crystal & space group & case & functional & remark & energy of formation [eV per atom] \\
\hline
WMoSi4 & P4/mmm, tetragonal & - & RPA@r2SCAN & - & -0.4 \\
Ba2Ga3Si & P6/mmm, hexagonal & - & PET-OMat-S (machine-learned potential) & - & -0.5 \\
SrPtGe3 & I4mm, tetragonal & - & r2SCAN-L & - & -0.6 \\
SrZnSi & P63/mmc, hexagonal & - & vdW-DF-cx & - & -0.5 \\
Sr2HfS4 & I4/mmm, tetragonal & - & optPBE-vdW & - & -2.0 \\
AgAlSe2 & R-3m, rhombohedral & - & PBEsol & - & -0.5 \\
CdAt2 & P42/nmc & - & r2SCAN+D4+SOC & - & -0.4 \\
Sc2ZrN3 & Immm, orthorhombic & - & SevenNet-l3i5 (machine-learned potential) & - & -1.9 \\
Sr3As2P & P-62m, hexagonal & - & r2SCAN & - & -1.3 \\
Mo2IrAl9 & P312, trigonal & - & HSE06 & - & -0.3 \\
Ni3PdIn4 & Im-3m & - & HSE06 & - & -0.3 \\
NaHfZrN3 & C2/m, monoclinic & - & SOGGA & doubtful: it includes the strain energy of another functional's geometry & -1.5 \\
SrAs2 & P21/m & - & LDA & doubtful: it includes the strain energy of another functional's geometry & -0.8 \\
MgIrCuAl & F-43m, cubic & - & rev-vdW-DF2 & - & -0.5 \\
Ta7NbMo4 & I4/mmm, tetragonal & - & SevenNet-l3i5 (machine-learned potential) & - & -0.1 \\
CdZn6S7 & R3m, rhombohedral & - & r2SCAN & - & -1.0 \\
La2RuPd & Fm-3m & - & r2SCAN & - & -0.4 \\
Ba3Sr5Si16 & Pm, monoclinic & - & r2SCAN+D3(BJ) & doubtful: it includes the strain energy of another functional's geometry & -0.4 \\
Be2AuGaSe4 & I-42m, tetragonal & - & MACE-MPA-0+D3(BJ) (machine-learned potential) & - & -0.5 \\
MgInAlTe4 & I-4 & - & r2SCAN+SOC & - & -0.7 \\
ScAlB4 & P6/mmm & 2 + 2 superlattice & PBEsol & - & -0.5 \\
Zr2S2SeTe & P3m1, trigonal & - & TM & doubtful: it includes the strain energy of another functional's geometry & -1.4 \\
NaAgAlF6 & C2 & - & r2SCAN & - & -2.8 \\
YMoC2 & P63/mmc, hexagonal & - & r2SCAN+SOC & - & -0.3 \\
Hf4PtZn & Cmmm & - & PBEsol & - & -0.5 \\
TiTa3C2 & P3m1, trigonal & - & LDA & - & -0.6 \\
MgRhPdGa & F-43m, cubic & - & PBEsol & - & -0.7 \\
Ga3AlP2N2 & Amm2, orthorhombic & - & r2SCAN+D3(BJ)-ATM & doubtful: it includes the strain energy of another functional's geometry & -0.5 \\
Sr3OS2 & P-3m1, trigonal & - & LDA & doubtful: it includes the strain energy of another functional's geometry & -2.5 \\
Ca2CdZn3Te6 & P3m1, trigonal & - & HSE06 & doubtful: it includes the strain energy of another functional's geometry & -0.9 \\
Ti2VZn & P4/mmm & - & RPA@r2SCAN & - & -0.1 \\
Ca2Cu2NAs & P-6m2, hexagonal & - & HSE06 & - & -0.4 \\